Calculated properties

Formula & Symmetry & Method & Result & experiment \\
\hline
wurtzite aluminum antimonide & - & PBE+D3 & theoretical electronic band gap 1.1 eV & AlSb (zincblende, F-43m): band gap = 1.6 eV (0 K) \\
TiW$_{2}$ & #69 & PET-OMat-S (machine-learned potential) & formation energy per atom 0.0 eV atom⁻¹ & - \\